Computed values

Crystal  Space group  System  Functional  Theoretical bandgap of the O-filled structure [eV]
La₄GeTe₃  Cmmm  element: O  r²SCAN+rVV10  0.00